Calculated properties

r²SCAN gives Au substituting for Ta in amorphous TaC (mean over sites) (remark: not checked against measurements; a learned potential made the glass; some hops differ from the host atom's; some hops don't start from their lowest state; sites were chosen for an easy hop of the host's atom) a solute–vacancy binding energy for an adjacent Ta vacancy (positive = attraction) of 0.77 eV. RPBE on r²SCAN geometries predicts that Si on Ta's site in amorphous Cu50Ta50 (mean over sites) (remark: not checked against measurements; a learned potential made the glass; only 1 site gave a value; sites were chosen for an easy hop of the host's atom) has a solute–vacancy binding energy for an adjacent Ta vacancy (positive = attraction) of -0.33 eV and a barrier to jump into a neighbouring Ta vacancy of 0.46 eV. r²SCAN gives Mo substituting for Ta in amorphous Ru37Ta37N26 (mean over sites) (remark: not checked against measurements; a learned potential made the glass; some hops differ from the host atom's; only 2 sites gave a value; sites were chosen for an easy hop of the host's atom) a solute–vacancy binding energy for an adjacent Ta vacancy (positive = attraction) of -0.04 eV and a difference in vacancy-mediated diffusion activation energy from Ta self-diffusion, taken as barrier difference less vacancy binding energy of 0.09 eV. RPBE on r²SCAN geometries gives Cu substituting for Ta in amorphous Ta75Si25 (mean over sites) (remark: not checked against measurements; a learned potential made the glass; sites were chosen for an easy hop of the host's atom) a solute–vacancy binding energy for an adjacent Ta vacancy (positive = attraction) of 0.11 eV, a barrier to jump into a neighbouring Ta vacancy of 0.46 eV and a difference in vacancy-mediated diffusion activation energy from Ta self-diffusion, taken as barrier difference less vacancy binding energy of -0.11 eV. PBEsol on r²SCAN geometries gives Ga substituting for Ta in amorphous Ta36Si14N50 (mean over sites) (remark: not checked against measurements; a learned potential made the glass; only 1 site gave a value; sites were chosen for an easy hop of the host's atom) a solute–vacancy binding energy for an adjacent Ta vacancy (positive = attraction) of -0.26 eV, a barrier to jump into a neighbouring Ta vacancy of 0.43 eV and a difference in vacancy-mediated diffusion activation energy from Ta self-diffusion, taken as barrier difference less vacancy binding energy of -0.31 eV.